ωB97M-V/SMD//B3LYP-D4 with 12 explicit outer waters predicts that aqueous-phase [Pt(C2HO4)(H2O)3]+ (square planar, singlet, ligand bound by 1 carboxyl O, protonated at carboxyl O; ligand, in any protonation state: oxalate) has an intrinsic atomic orbital charge summed over the explicit outer waters of 0.41 e.
ωB97M-V/SMD//B3LYP-D4 with 12 explicit outer waters gives the water-solvated [GeCl2(H2O)] complex (trigonal pyramidal, singlet) an intrinsic atomic orbital charge summed over the explicit outer waters of 0.15 e.
ωB97M-V/SMD//B3LYP-D4 with 12 explicit outer waters gives [GaF3(OH)(H2O)2]⁻ in aqueous solution (octahedral, singlet) an intrinsic atomic orbital charge summed over the explicit outer waters of -0.19 e.
ωB97M-V/SMD//B3LYP-D4 with 12 explicit outer waters predicts that aqueous [TaO(C2H4NO2)(OH)3]⁻ (octahedral, singlet, ligand bound by 1 O on N and 1 carbonyl O, protonated at amide N; ligand, in any protonation state: acetohydroxamate) has an intrinsic atomic orbital charge summed over the explicit outer waters of -0.22 e.
ωB97M-V/SMD//B3LYP-D4 with 12 explicit outer waters gives aqueous [TiO(C6H5O)(OH)3]²⁻ (square pyramidal, singlet, ligand bound by 1 phenolic O; ligand, in any protonation state: phenolate) an intrinsic atomic orbital charge summed over the explicit outer waters of -0.66 e.
ωB97M-V/SMD//B3LYP-D4 with 12 explicit outer waters gives the [Co(C2H8N2)(OH)(H2O)3]²⁺ complex in water (octahedral, singlet, ligand bound by 2 amine N; ligand, in any protonation state: ethylenediamine) an intrinsic atomic orbital charge summed over the explicit outer waters of 0.33 e.
ωB97M-V/SMD//B3LYP-D4 with 12 explicit outer waters gives the [Ir(C6H5N3)(OH)(H2O)4]²⁺ complex in water (octahedral, singlet, ligand bound by 1 ring N, protonated at ring N; ligand, in any protonation state: benzotriazole) an intrinsic atomic orbital charge summed over the explicit outer waters of 0.56 e.
ωB97M-V/SMD//B3LYP-D4 with 12 explicit outer waters predicts that aqueous [Sr(C3H2O4)(H2O)7] (square antiprismatic, singlet, ligand bound by 1 carboxyl O; ligand, in any protonation state: malonate) has an intrinsic atomic orbital charge summed over the explicit outer waters of 0.05 e.